Simulation summary

Within r²SCAN+rVV10, CdIn30TcSe40S8 [P1] is found to have an enthalpy of formation of -0.61 eV atom⁻¹.

GaAl3O6 [P-1] was studied in r²SCAN, where its enthalpy of formation equals -2.99 eV atom⁻¹.

Within r²SCAN, KGaSe2 [C2/c] is found to have an enthalpy of formation of -1.14 eV atom⁻¹.

Within r²SCAN, TiGeO4 [Cmmm] is found to have an enthalpy of formation of -2.56 eV atom⁻¹.

Within r²SCAN, tetragonal Au3CuTa8 [P4/mmm] is found to have an enthalpy of formation of 0.11 eV atom⁻¹.

orthorhombic TiZr2N [Immm] was studied in r²SCAN, where its enthalpy of formation equals -1.04 eV atom⁻¹.

monoclinic ThB2O5 [P21/c] was studied in PBE0, where its enthalpy of formation equals -3.08 eV atom⁻¹.

trigonal PbTlSbO6 [P312] was studied in r²SCAN, where its enthalpy of formation equals -1.10 eV atom⁻¹.